Computed values

formula; space group; system; theory; remark; surface formation energy [J/m2]
InGaPAs; Pmm2; (010) surface, 6.1 Å film; HISS; doubtful: it includes the strain energy of another functional's geometry; 0.80
dihafnium nitride (001) surface; Pnnm, No. 58; film 8.0 angstroms in thickness; HISS+SOC; doubtful: it includes the strain energy of another functional's geometry; 2.62
Sb5Se8 (001) surface; F-43m, No. 216; film 17.5 angstroms in thickness; HSE; doubtful: it includes the strain energy of another functional's geometry; 0.06
RbLi2InCl6; R-3; (11-20) surface, 12.7 Å film; mBEEF; doubtful: it includes the strain energy of another functional's geometry; 0.17
Pb3Sn3SeTe5; P2/m; (110) surface, 7.7 Å film; MACE-MPA-0 (machine-learned potential); -; 0.24
Ta3Mo (100) surface; C2/m, No. 12; film 13.8 angstroms in thickness; N12; doubtful: it includes the strain energy of another functional's geometry; 2.89
Co2Zn2Ga (100) surface; P4/mbm, No. 127; film 5.9 angstroms in thickness; PET-OMat-S (machine-learned potential); -; 1.60
Sr3Au2Ga4 (010) surface; C2/m, No. 12; film 6.7 angstroms in thickness; HSE; doubtful: it includes the strain energy of another functional's geometry; 0.82